Computed values

Calculations on PdCoMn2 (space group P4/mmm, no. 123) with r²SCAN yield a net magnetization of 2.3 μB/atom.
Calculations on TiCr2Te2Se2 (space group Cm, no. 8) (-0.5% uniaxial strain along [100]) with SOGGA11 yield a net magnetization of 0.9 μB/atom.
Calculations on NiLi2Br5 (space group Cm, no. 8) (+1.6% biaxial strain in the (010) plane) with HSE12 yield a net magnetization of 0.0 μB/atom.
Calculations on FeTa4Hf (space group C2/m, no. 12) with AM05 yield a net magnetization of 0.0 μB/atom.
Calculations on PdPt2Fe8Mn (space group Amm2, no. 38) (+6.75% shear strain between [001] and [010]) with HSE06 (remark: not the ground state) yield a net magnetization of 2.5 μB/atom.
With r²SCAN, we obtain for FeN (space group I4/mmm, no. 139) a net magnetization of 0.0 μB/atom.
Calculations on SnCo4Mn3 (space group P4/mmm, no. 123) with PBEsol yield a net magnetization of 1.6 μB/atom.
With BEEF-vdW, we obtain for ZnPtCoO4 (space group Imma, no. 74) a net magnetization of 0.4 μB/atom.
With TM, we obtain for CrZrSb (space group Pnma, no. 62) (+0.8% uniaxial strain along [010]) a net magnetization of 0.0 μB/atom.
With PBEsol, we obtain for AlMn2B2 MAB phase (space group Cmmm, no. 65) (-1.2% biaxial strain in the (100) plane) a net magnetization of 0.1 μB/atom.
With LDA (VWN), we obtain for Mn3Al2Si (space group Cmmm) (on the lattice of Mn3Al2Ge) a net magnetization of 1.0 μB/atom.
With r²SCAN, we obtain for Cu3TeO3F3 (space group R3) a net magnetization of 0.2 μB/atom.
With AM05, we obtain for antiperovskite Co4N (+2.25% biaxial strain in the (001) plane, other dimensions held) a net magnetization of 1.3 μB/atom.
Calculations on PtCo4Pd (space group P3m1) with PBEsol yield a net magnetization of 1.2 μB/atom.
With PBEsol, we obtain for Cu2Yb (space group Fd-3m, no. 227) (on the lattice of YbPt2) (remark: 4f moments left out) a net magnetization of 0.0 μB/atom.
Calculations on FeTlAl (space group I4mm) with WC yield a net magnetization of 0.4 μB/atom.
Calculations on V2ErRb3O8 (space group P-3m1, no. 164) with TM (remark: not the ground state) yield a net magnetization of 0.2 μB/atom.
With PBEsol, we obtain for CrAg3F7 (space group Cm, no. 8) a net magnetization of 0.2 μB/atom.
Calculations on NiY2O4 (space group I4/mmm, no. 139) with HISS yield a net magnetization of 0.0 μB/atom.
With BLYP, we obtain for Cu3CoTi4 (space group Pmm2, no. 25) a net magnetization of 0.0 μB/atom.
Calculations on CoIr3 (space group I4/mmm, no. 139) with PBEsol yield a net magnetization of 0.3 μB/atom.
With DD-r2SCANH, we obtain for Rh2MnS4 (space group Fd-3m, no. 227) a net magnetization of 0.0 μB/atom.
Calculations on cubic Laves phase Ir2U with PBEsol+D3(BJ) yield a net magnetization of 0.3 μB/atom.
With PBEsol, we obtain for Mn2NiZnC (space group P4/mmm) (spins 120° spiral) a net magnetization of 0.0 μB/atom.
With HSE06, we obtain for MoGeO4 (space group P-42_1m, no. 113) a net magnetization of 0.3 μB/atom.
Calculations on VCr3MgSe8 (space group R3m, no. 160) with HSE06 yield a net magnetization of 0.7 μB/atom.
With N12, we obtain for CaMgCo4 (space group F-43m) a net magnetization of 0.8 μB/atom.
With PBEsol, we obtain for Ga3Co4V (space group Cmmm, no. 65) (Cmmm order with 33% unlike pairs) a net magnetization of 0.2 μB/atom.
Calculations on Mn2Rh3Ge (space group P-3m1) (at 9 GPa) with HSE06 yield a net magnetization of 1.6 μB/atom.
With r²SCAN, we obtain for Ga3Co4Ti (space group Pmmm, no. 47) (on the lattice of MnCo4Ga3) a net magnetization of 0.2 μB/atom.
With r²SCAN, we obtain for V4O9 (space group Pnma, no. 62) a net magnetization of 0.2 μB/atom.
Calculations on Ga2CoRh4Mg (space group P4/mmm, no. 123) with PBEsol yield a net magnetization of 0.4 μB/atom.